With HSE06, we obtain for rhombohedral silver gallium sulfide (AgGaS2) in R-3m, #166 ([11-20]–[1-100] shear strain: +2.25%) a calculated energy band gap of 1.7 eV. When unstrained AgGaS2 (I-42d) is measured, the band gap is 2.62 eV (298 K). With MACE-MPA-0 (machine-learned potential), we obtain for BaLaCuS3 in Cmcm a lowest ω_opt(Γ) (< 0 if imaginary) of 51.08 cm^-1. Calculations on triclinic C10H6Cl2AgI4N2 in P-1, #2 (cell parameters taken from C10H6Cl2CuI4N2) with vdW-DF2 yield a N(E) within ~0.4 eV of E_F of 0.116 states/eV per atom. With PET-OMat-S (machine-learned potential), we obtain for hexagonal CaCo5 in P6/mmm, #191 an atomic volume of 14 Å³/atom. Calculations on TiTaRe3 in Fmm2 (at 5 GPa) with r2SCAN yield a calculated energy band gap of 0.0 eV. Calculations on monoclinic Mn2Fe5Pt3 in P2/m, #10 with PBEsol+SOC (remark: doubtful) yield a magnetic moment of 0.8 μ_B/atom. With PBEsol, we obtain for Pd3Ni3Ag2AuSn6 in R3 (+2% biaxial strain in the (10-10) plane) an atomic volume of 18 Å³/atom. With HSE06, we obtain for rhombohedral Ni2AgIn4 in R-3m, #166 a formation energy of -0.1 eV/atom.